Calculated properties

r2SCAN on r2SCAN+rVV10 geometries run on slab model of the tetragonal HfO2 (001) surface (P42/nmc, free-standing, 2 cation layers), indexed on a 3.6 × 3.6 × 5.2 Å cell, with 2 H2O taken up on each face per 25 Å² cell (remark: not checked against measurements) finished: energy of the uncleaved crystal above the bulk monoclinic phase (space group P21/c) = 147.5 meV per cation
LDA on r2SCAN+rVV10 geometries run on slab model of the cubic ZrO2 (100) surface (Fm-3m, free-standing, 6 cation layers), bare, held to its symmetry (remark: not checked against measurements) finished: energy of the uncleaved crystal above the bulk monoclinic phase (space group P21/c) = 94.9 meV per cation
HSE06 on r2SCAN+rVV10 geometries run on slab model of the tetragonal Hf0.5Zr0.5O2 (110) surface (P42/nmc, free-standing, 6 cation layers), indexed on a 3.6 × 3.6 × 5.2 Å cell, Hf and Zr in alternate planes, with 2 × (O added as a peroxide) on each face per 26 Å² cell (remark: not checked against measurements) finished: energy of the uncleaved crystal above the bulk monoclinic phase (space group P21/c) = 124.8 meV per cation